1. monoclinic PtPdSi₂ (space group #11): r2SCAN+rVV10 computed bandgap energy 0.0 eV
2. monoclinic ordered PtNi₃Ge₀.₅Si₃.₅ (space group #6), -3% biaxial strain in the (001) plane: DFT-PBEsol computed bandgap energy 0.0 eV
3. wurtzite HgSe (space group P63mc), on the lattice of CdSe: DFT (LDA) computed bandgap energy 0.0 eV [expt.: unstrained HgSe (F-43m): band gap = 0.0 eV (zero-gap material)]
4. defect chalcopyrite cadmium gallium telluride: HSE06@PBE computed bandgap energy 1.8 eV
5. orthorhombic ordered Ga₀.₂₅Sc₀.₇₅N (space group #25): DFT-PBEsol computed bandgap energy 1.1 eV
6. orthorhombic ordered Zr₀.₇₅Ti₀.₂₅Se₂ (space group #38): HSE06+D3(BJ)-ATM computed bandgap energy 1.3 eV
7. ZrSiO4 (space group P4/nbm): DFT-PBE computed bandgap energy 3.4 eV [expt.: ZrSiO4 (amorphous): band gap = 6.0 eV]
8. plumbous iodide, 2D sheet, +2% biaxial strain in its plane: PBE0@PBE computed bandgap energy 3.9 eV